bare Cu(111) slab, reaction AcOH → OAc* + H* (by O-H scission; AcOH = acetic acid), 0.88 nm² cell, gas at 10 Pa
functional: transition-state theory on rev-vdW-DF2//r²SCAN+rVV10
remark: this method missed its lab check on sticking probabilities
activation energy for reaction out of the adsorbed state from the Arrhenius equation at 250 °C: 0.54 eV
log10 of the first-order rate constant for reaction of the adsorbed species, in s⁻¹, at 250 °C: 7.9
log10 of the reverse rate constant in s⁻¹ at 250 °C: 5.1
log10 of the fraction of impinging molecules that react at 250 °C: -4.4

OH-terminated amorphous Al$_{2}$O$_{3}$ (7.2 OH nm⁻²), reaction [C2H5O]* + MoO2Cl2 → Cl* + [C2H5O]MoO2Cl at a full inhibitor layer of ethanol (bound by EtOH + OH* → C2H5O* + H2O; 5.4 per nm²), 1.11 nm² cell, gas at 10 Pa
functional: transition-state theory on r²SCAN+rVV10
remark: not checked against measurements; an unconfirmed saddle; one patch of a glass that a learned potential made; the slab has a lower form; with estimated vibrations
activation energy for reaction out of the adsorbed state from the Arrhenius equation at 400 °C: 0.46 eV
log10 of the prefactor of the reaction from the adsorbed state in s⁻¹ at 400 °C: 13.2
log10 of the first-order rate constant for reaction of the adsorbed species, in s⁻¹, at 400 °C: 9.8
log10 of the reverse rate constant in s⁻¹ at 400 °C: 10.7
log10 of the fraction of impinging molecules that react at 400 °C: -1.8

OH-terminated amorphous SiO$_{2}$ (4.1 OH nm⁻²), reaction OH* + aniline → NHPh* + H2O, 1.45 nm² cell, gas at 10 Pa
functional: transition-state theory on optB88-vdW//r²SCAN+rVV10
remark: r2SCAN+rVV10 missed its lab check on sticking probabilities; one patch of a glass that a learned potential made; the slab has a lower form
activation energy for reaction out of the adsorbed state from the Arrhenius equation at 250 °C: 1.80 eV
log10 of the first-order rate constant for reaction of the adsorbed species, in s⁻¹, at 250 °C: -5.5
log10 of the reverse rate constant in s⁻¹ at 250 °C: 11.0
log10 of the fraction of impinging molecules that react at 250 °C: -11.3

Ru(0001) at full monolayer H* coverage on fcc sites, reaction aniline → NHPh* + H* (by N-H scission), 1.01 nm² cell, gas at 10 Pa
functional: transition-state theory on rev-vdW-DF2//r²SCAN+rVV10
remark: this method missed its lab check on sticking probabilities
activation energy for reaction out of the adsorbed state from the Arrhenius equation at 250 °C: 1.77 eV
log10 of the first-order rate constant for reaction of the adsorbed species, in s⁻¹, at 250 °C: -4.7
log10 of the reverse rate constant in s⁻¹ at 250 °C: 12.6
log10 of the fraction of impinging molecules that react at 250 °C: -16.0

bare W(110), reaction Ta(NMe2)5 → Ta(NMe2)4* + NMe2* (Ta(NMe2)5 = pentakis(dimethylamido)tantalum), 1.13 nm² cell, gas at 10 Pa
functional: transition-state theory on r²SCAN+rVV10
remark: this method missed its lab check on sticking probabilities; the adsorbed molecule has a nearly broken bond
activation energy for reaction out of the adsorbed state from the Arrhenius equation at 250 °C: 0.12 eV
log10 of the prefactor of the reaction from the adsorbed state in s⁻¹ at 250 °C: 12.4
log10 of the first-order rate constant for reaction of the adsorbed species, in s⁻¹, at 250 °C: 11.2

a-Si$_{3}$N$_{4}$ with 4.3 NH$_{2}$/nm² and 4.3 NH/nm², reaction N-H* + Mo(NtBu)2(NMe2)2 → N-Mo(NtBu)2(NMe2)* + HNMe2 (Mo(NtBu)2(NMe2)2 = bis(tert-butylimido)bis(dimethylamido)molybdenum) at a full inhibitor layer of acetylacetone (enol) (bound by Hacac + NH2* → C5H7O2* + NH3; 3.4 per nm²), less one molecule per cell,, 1.16 nm² cell, gas at 10 Pa
functional: transition-state theory on optB88-vdW//r²SCAN+rVV10
remark: not checked against measurements; crowded by its periodic images; from a constrained structure, not a true saddle; its edge-sharing tetrahedra may be unusually reactive; one patch of a glass that a learned potential made; the slab has a lower form; with estimated vibrations
activation energy for reaction out of the adsorbed state from the Arrhenius equation at 250 °C: 3.29 eV
log10 of the first-order rate constant for reaction of the adsorbed species, in s⁻¹, at 250 °C: -21.0

OH-terminated amorphous HfO$_{2}$ (6.7 OH nm⁻²), reaction O-H* + HfCp(NMe2)3 → O-Hf(C5H5)(NMe2)2* + HNMe2 (HfCp(NMe2)3 = (cyclopentadienyl)tris(dimethylamido)hafnium) at a full inhibitor layer of ethanol (bound by EtOH + OH* → C2H5O* + H2O; 5.9 per nm²), 1.19 nm² cell, gas at 10 Pa
functional: transition-state theory on optB88-vdW//r²SCAN+rVV10
remark: not checked against measurements; a surface atom is drawn up, over an unknown barrier; an unconfirmed saddle; one patch of a glass that a learned potential made; with estimated vibrations
activation energy for reaction out of the adsorbed state from the Arrhenius equation at 250 °C: 2.40 eV
log10 of the first-order rate constant for reaction of the adsorbed species, in s⁻¹, at 250 °C: -15.0
log10 of the reverse rate constant in s⁻¹ at 250 °C: 9.9
log10 of the fraction of impinging molecules that react at 250 °C: -25.0